Computed values

r2SCAN meta-GGA gives La2InTe (Cmcm) a shear modulus of 28 GPa and a Young's modulus of 71 GPa.

derived from AMSET without the carriers' screening of phonons (r2SCAN's bands fitted to HSE06's, with spin-orbit coupling), and from the phonons' Boltzmann equation (r2SCAN+rVV10) predicts that Sr₃Ge₂P₄ (P2₁/c) has a peak figure of merit with holes at 600 K for the lattice scaled from 300 K of 0.096.

r2SCAN meta-GGA predicts that h-TiAl₂ has a resistivity at 300 K of 16.2 μΩ cm.

r2SCAN meta-GGA predicts that ordered ZnSe₀.₇₅S₀.₂₅ (R3m) has a lattice thermal conductivity along a at 300 K by the Boltzmann equation in r2SCAN of 15.99 W/(m K), a lattice thermal conductivity along b at 300 K by the Boltzmann equation in r2SCAN of 15.99 W/(m K), a lattice thermal conductivity along c at 300 K by the Boltzmann equation in r2SCAN of 14.33 W/(m K), a free path beyond which half of the heat is carried at 300 K by the Boltzmann equation in r2SCAN of 211.6 nm, a mean lattice thermal conductivity with one isotope of each element at 300 K by the Boltzmann equation in r2SCAN of 16.11 W/(m K) and a share of the heat-carrying phonons' scattering that is by four-phonon collisions at 300 K by the Boltzmann equation in r2SCAN of 14.0 %.

DFT-LDA predicts that Sc₄PtAl (F4̄3m) (compare: mixture) has a calculated band gap in LDA of 0.00 eV.

r2SCANh gives tetragonal PbTiO3 (P4mm) a calculated least direct gap of 4.00 eV, a density of 7.64 g/cm³ and an energy above competing phases of -22 meV/atom. As measured, it has a density of 7.9 g/cm³ (single crystal).

DFT-LDA gives PrNdSb₄ (C2/m) a volume of 27.9 Å³ per atom.

r2SCAN meta-GGA predicts that Ni₂Ge (Pnma) has a phonon-limited resistivity at 300 K along the best direction in r2SCAN of 21.22 μΩ cm.

anisotropic Eliashberg theory in r2SCAN gives SmAgAs₂ (Pnma) a superconducting temperature by anisotropic Eliashberg theory in r2SCAN, with any correction for spin-orbit coupling of 0.4 K.

PBE0 gives orthorhombic CaTiO3 (Pnma) (remark: without LO-TO splitting) a highest zone-center phonon frequency of 835 cm⁻¹.

r2SCAN meta-GGA gives Ti₆MoCo₅ (Immm) a bulk modulus of 160 GPa.

perturbation theory (r2SCAN) gives Sr3Ir(CN)3 (P63/m) an electronic permittivity, as AMSET was given it of 5.1.